Computed values

We ran PBEsol on an yttrium substitutional on lanthanum in La₃Pt₄ (R3̄, #148) (1 in every 12 substituted) and found that its electronic DOS in a window of about ±0.4 eV centered on the Fermi energy is 0.483 states/eV per atom.
We ran r2SCAN on a manganese substitutional on iridium (site 1 of 3) in MgSc₆Ir₅ (C2/m, #12) (1 in every 10 substituted) and found that its electronic DOS in a window of about ±0.4 eV centered on the Fermi energy is 0.504 states/eV per atom.
When a neutral Nb interstitial in NbW3S3Se5 (Pm) (24-atom cell) is calculated with vdW-DF-cx (remark: doubtful: the cells may differ in a second way, such as a distortion that only some of them made, so their differences needn't come from the stated change), the electronic DOS in a window of about ±0.4 eV centered on the Fermi energy is 0.307 states/eV per atom.
We ran r2SCAN on a neutral O interstitial in CaSb3 (C2/m) (32-atom cell) (remark: doubtful: the cells may differ in a second way, such as a distortion that only some of them made, so their differences needn't come from the stated change) and found that its electronic DOS in a window of about ±0.4 eV centered on the Fermi energy is 0.124 states/eV per atom.
When La4Se3S (Pm-3m) is calculated with PBEsol, the electronic DOS in a window of about ±0.4 eV centered on the Fermi energy is 0.539 states/eV per atom, the GH is 37.69 GPa, the Young's modulus (Voigt–Reuss–Hill average) is 97.79 GPa, the highest phonon frequency at q = 0 for the cell used in the calculation is 216.8 1/cm, the energy relative to the composition-weighted average of LaS and LaSe in their Fm3̄m forms is 14.63 meV per atom and the Poisson's ratio νH in the Hill approximation is 0.297.
We ran vdW-DF3-opt1 on a neutral sulfur vacancy (site 6 of 7) in NbW₃S₇Se (Cm, #8) (periodic cell with 24 atoms) and found that its electronic DOS in a window of about ±0.4 eV centered on the Fermi energy is 0.192 states/eV per atom.
When a neutral bismuth vacancy (9-fold site) in Ba₂Ca₄Bi₃F₂ (I4/mmm, #139) (periodic cell with 33 atoms) is calculated with r2SCAN+SOC, the electronic DOS in a window of about ±0.4 eV centered on the Fermi energy is 0.564 states/eV per atom.
We ran MVS on Lu substituting for Nb in A15 Nb3Al (Pm-3n) (8.33% Lu) and found that its electronic DOS in a window of about ±0.4 eV centered on the Fermi energy is 1.091 states/eV per atom.
When YbPd₄Pt (Cmmm, #65) is calculated with r2SCAN (remark: doubtful: two programs disagree under PBEsol), the electronic DOS in a window of about ±0.4 eV centered on the Fermi energy is 0.747 states/eV per atom.
When Ti₂Sn₃SSe₉ (P1, #1) is calculated with MS-PBEl, the electronic DOS in a window of about ±0.4 eV centered on the Fermi energy is 0.329 states/eV per atom.
We ran r2SCAN on D019 Mg₃Y and found that its electronic DOS in a window of about ±0.4 eV centered on the Fermi energy is 0.709 states/eV per atom.
We ran mBEEF on a niobium substitutional on tantalum (site 1 of 3) in Ta₅Al₃ (Cmmm, #65) (1 in every 20 substituted) and found that its electronic DOS in a window of about ±0.4 eV centered on the Fermi energy is 0.611 states/eV per atom.
When an indium substitutional on magnesium (11-fold site) in BaMg₆Ag₄ (P6̄m2, #187) (1 in every 18 substituted) is calculated with r2SCAN, the electronic DOS in a window of about ±0.4 eV centered on the Fermi energy is 0.500 states/eV per atom.
When a tungsten substitutional on scandium in ScFe₄Ga (F4̄3m, #216) (1 in every 4 substituted) is calculated with HISS, the electronic DOS in a window of about ±0.4 eV centered on the Fermi energy is 0.330 states/eV per atom, the spin polarization ratio near the Fermi energy is -17.83 %, the cell spin magnetic moment is 40.7 μ_B and the maximum local spin moment is 3.012 μ_B.
When an yttrium substitutional on scandium in ScMnGe (I4/mmm, #139) (1 in every 10 substituted) is calculated with r2SCAN, the electronic DOS in a window of about ±0.4 eV centered on the Fermi energy is 0.728 states/eV per atom, the spin polarization ratio near the Fermi energy is -24.50 %, the cell spin magnetic moment is 40.57 μ_B and the maximum local spin moment is 3.964 μ_B.
When a neutral native silicon interstitial in Sr₂Zn₃Al₄Si (P4̄m2, #115) (periodic cell with 30 atoms) is calculated with r2SCAN, the electronic DOS in a window of about ±0.4 eV centered on the Fermi energy is 0.298 states/eV per atom.
We ran HSE12 on a neutral tantalum-on-platinum antisite defect in TaPt (P4/nmm, #129) (periodic cell with 32 atoms) and found that its electronic DOS in a window of about ±0.4 eV centered on the Fermi energy is 0.401 states/eV per atom.
We ran r2SCAN on Ca₂Zn₃Al (P6₃/mmc, #194) and found that its electronic DOS in a window of about ±0.4 eV centered on the Fermi energy is 0.352 states/eV per atom.
We ran r2SCAN+SOC on Hf₃RhCu₂Al₃ (P31m, #157) and found that its electronic DOS in a window of about ±0.4 eV centered on the Fermi energy is 0.574 states/eV per atom.
We ran LDA on a neutral sulfur-on-selenium antisite defect in Y₈CSe₃S₄ (R3̄m, #166) (periodic cell with 32 atoms) and found that its electronic DOS in a window of about ±0.4 eV centered on the Fermi energy is 0.361 states/eV per atom.
When a neutral iridium-on-niobium antisite defect in NbIrNi₄ (F4̄3m, #216) (periodic cell with 24 atoms) is calculated with HSE03, the electronic DOS in a window of about ±0.4 eV centered on the Fermi energy is 0.449 states/eV per atom, the spin polarization ratio near the Fermi energy is -15.26 %, the cell spin magnetic moment is 12.39 μ_B and the maximum local spin moment is 0.779 μ_B.
We ran HSE06 on TaW3S2Se6 (Pm) and found that its electronic DOS in a window of about ±0.4 eV centered on the Fermi energy is 0.183 states/eV per atom.
When ScRhAu₂ (I4̄m2, #119) is calculated with r2SCAN, the electronic DOS in a window of about ±0.4 eV centered on the Fermi energy is 0.427 states/eV per atom.
We ran PBEsol on Ta substituting for Pt (4-fold site) in Pt2Si (P31m) (1 in 18) and found that its electronic DOS in a window of about ±0.4 eV centered on the Fermi energy is 0.328 states/eV per atom.
When a neutral Fe-on-Ge antisite in Fe5Ge (P-3m1) (36-atom cell) is calculated with r2SCAN+rVV10, the electronic DOS in a window of about ±0.4 eV centered on the Fermi energy is 0.527 states/eV per atom, the spin polarization ratio near the Fermi energy is -31.73 %, the cell spin magnetic moment is 80.58 μ_B and the maximum local spin moment is 2.864 μ_B.
We ran HSE06 on Hf2IrNi3Si4 (P-4m2) and found that its electronic DOS in a window of about ±0.4 eV centered on the Fermi energy is 0.214 states/eV per atom.
When a neutral Ti-on-Zr antisite (site 2 of 2) in ZrTiN2 (P-3m1) (48-atom cell) is calculated with HISS, the electronic DOS in a window of about ±0.4 eV centered on the Fermi energy is 0.301 states/eV per atom.
We ran PBEsol on a niobium substitutional on aluminum in MoSi2-type Cr₂Al (1 in every 9 substituted) and found that its electronic DOS in a window of about ±0.4 eV centered on the Fermi energy is 0.780 states/eV per atom.
When U₂Ir₂Sn (P4/mbm, #127) is calculated with TASK, the electronic DOS in a window of about ±0.4 eV centered on the Fermi energy is 1.400 states/eV per atom, the spin polarization ratio near the Fermi energy is 63.21 % and the maximum local spin moment is 2.037 μ_B.
When a rhenium substitutional on tungsten (site 2 of 2) in TaW₃Mo₄ (Pmmm, #47) (1 in every 12 substituted) is calculated with r2SCAN+SOC, the electronic DOS in a window of about ±0.4 eV centered on the Fermi energy is 0.438 states/eV per atom.
When Pt₂Cu₅Ge (Pbam, #55) is calculated with r2SCAN, the electronic DOS in a window of about ±0.4 eV centered on the Fermi energy is 0.327 states/eV per atom.
When a neutral tin vacancy in Zr₅AlSn₃ (P6₃/mcm, #193) (periodic cell with 36 atoms) is calculated with HISS, the electronic DOS in a window of about ±0.4 eV centered on the Fermi energy is 0.559 states/eV per atom.